First-principles data

## MeOH adsorbed on AlN(0001), with NH2 on three in four of the top Al atoms and NH3 on the rest, adsorbed without dissociation, 1.00/nm²
r2SCAN+rVV10 results
remark: not checked against measurements; the slab has an unscreened polarization field
adsorption energy (negative if bound): -0.43 eV